DFT results

LiLa2Os (Fm-3m) | r2SCAN+rVV10 | formation enthalpy: -0.02 eV per atom
Li2PtAs (F-43m) | r2SCAN meta-GGA | formation enthalpy: -0.70 eV per atom
rock-salt thorium monoantimonide | r2SCAN meta-GGA | formation enthalpy: -1.10 eV per atom
Rh3Ga4Ge3 (R-3m) | DFT (PBEsol) | formation enthalpy: -0.50 eV per atom
ZrTe₂Se (P2₁/m) | rev-vdW-DF2 | formation enthalpy: -0.83 eV per atom
1H-CaAlSi (P-6m2) | r2SCAN meta-GGA | formation enthalpy: -0.44 eV per atom
ZnThN2 (R-3m) | HSE06+D3 | formation enthalpy: -0.99 eV per atom
PtBa₃N (P2₁/c) | r2SCAN+rVV10 | formation enthalpy: -0.67 eV per atom